Calculated properties

Within PBEsol, Al3B3N3P2Sb (space group P31m) (+0.75% (0001) biaxial strain) is found to have a median optical transition energy of 5.171 eV, an elastic strain energy of 1.473 meV/atom and a mean in-plane stress (negative in compression) of 2.847 GPa.
Within PBEsol, AlBeIrZr (space group F-43m) is found to have a median optical transition energy of 2.700 eV.
CaO5Pb2 (space group P-1) was studied in r2SCAN, where its median optical transition energy equals 5.084 eV.
Within HSE06+BSE, Bi2FInO4 (space group C2/m) is found to have a median optical transition energy of 6.039 eV.